Within SCAN+rVV10, neutral Au on the Zr site (13-fold site) in Zr6AuSn2 in P31m (27-atom cell) is found to have a D(E) averaged from about 0.4 eV below to about 0.4 eV above E_F of 0.902 states/eV per atom.
Ba2Ca4AlPb in P-1 was studied in r2SCAN+rVV10, where its calculated bandgap energy equals 0.00 eV.
a Ca2Rh(111) slab in Fm-3m (11.8 Å film) was studied in optB86b-vdW, where its electron work function equals 2.82 eV.
Within r2SCAN, Fe6In2SnPb3 in Imm2 (remark: not the ground state) is found to have an average nearest-neighbor distance around Pb (CN = 6) of 2.807 Å.
an ordered W1.5Mo0.5Cr(101) slab in P4/mmm (11.6 Å film) was studied in PBEsol, where its electron work function equals 4.26 eV.
Within HSE06, a substitutional Cr impurity at the W site in WPd3Cu2 in P4/mmm (1 in 4) (remark: doubtful) is found to have a total magnetic moment per cell of 2.748 Bohr magnetons.
Within PBEsol, a neutral Ir vacancy in FeIrO4 in I41md (24-atom cell) is found to have a mean outward NN displacement Δr around the defect of 0.116 Å and a greatest distance moved by any host atom of 0.205 Å.
Neutral Ir on the Mg site (next to 1 Cu, 2 Ir, 5 La and 4 Mg) in Mg4La2IrCu in Amm2 (24-atom cell) was studied in r2SCAN, where its mean outward NN displacement Δr around the defect equals -0.108 Å and its greatest distance moved by any host atom equals 0.234 Å.
Within sX-LDA, potassium niobate in Pm is found to have a calculated widest gap in the density of states around E_F of 3.245 eV and a calculated gap between the highest occupied and lowest unoccupied levels of 3.245 eV.
Within PBEsol+DMFT, an Ir5RhAl6(010) slab in Cmmm (6.3 Å film) is found to have a largest persistent d-electron local moment in the paramagnet of 0.083 Bohr magnetons, a maximum short-time (τ = 0) d-shell moment of 1.104 Bohr magnetons and a quasiparticle mass enhancement of 1.019.
RbAgF2 in R-3m was studied in r2SCAN, where its calculated bandgap energy equals 3.09 eV.
The (110) surface of VWGe4 in P4/mmm (4.6 Å film) was studied in PBEsol (remark: doubtful), where its D(E) averaged from about 0.2 eV below to about 0.2 eV above E_F equals 0.967 states/eV per atom.
A neutral N self-interstitial in Mg4Ga2N in I4_1/amd (28-atom cell) was studied in r2SCAN, where its greatest distance moved by any host atom equals 0.298 Å.
A substitutional Si impurity at the Ga site (site 5 of 6) in ordered In0.25Ga0.75P0.875As0.125 in R3m (1 in 18) was studied in r2SCAN, where its cell length a equals 3.962 Å, its length of lattice vector c equals 77.35 Å, its average distance from the dopant site to its 4 nearest neighbors equals 2.304 Å and its volumetric strain based on volume per atom equals -0.042 %.
A substitutional As impurity at the Se site (site 1 of 2) in Ta2WSe2Te4 in P3m1 (1 in 8) was studied in r2SCAN+rVV10, where its cell length a equals 3.548 Å, its length of lattice vector c equals 21.13 Å, its average distance from the dopant site to its 3 nearest neighbors equals 2.577 Å and its volumetric strain based on volume per atom equals -0.414 %.
A neutral Yb-site vacancy in YbHg in Pm-3m (32-atom cell) was studied in r2SCAN+D4 (remark: doubtful: the average over energy may be far from the value at the Fermi level itself, and can even change the other way), where its D(E) averaged from about 0.4 eV below to about 0.4 eV above E_F equals 5.154 states/eV per atom.
A substitutional Ta impurity at the Hf site in HfNi2ZnAl4 in I4/mmm (1 in 4) was studied in GAM (remark: doubtful: it includes the strain energy of another functional's geometry), where its ΔE_sub equals 0.33 eV.
A sheet of VPO5 in P4/nmm (2 layers) was studied in rVV10, where its ionisation energy equals 7.74 eV.
Within HSE06, a substitutional Hf impurity at the vanadium site in B2 VRu (1 in 16) is found to have a D(E) averaged from about 0.4 eV below to about 0.4 eV above E_F of 1.065 states/eV per atom.
ThPo2Br2 in C2/m was studied in PBEsol, where its D(E) averaged from about 0.2 eV below to about 0.2 eV above E_F equals 0.203 states/eV per atom.
Within r2SCAN+rVV10, an orthorhombic SrNbO3(100) slab (8.5 Å film) is found to have a surface formation energy of 1.65 J/m^2.
Within HSE06, a (10-11)-oriented surface of geikielite (magnesium titanate) in R-3 (8.3 Å film) is found to have an ionisation energy of 7.20 eV.
Within PBEsol, a Zr2MnRh(110) slab in P4/mmm (11.3 Å film) is found to have an electron work function of 4.08 eV.
a Cs2NpBr6(111) slab in Fm-3m (19.0 Å film) was studied in HISS, where its largest single-site spin moment (m_max) equals 2.937 Bohr magnetons.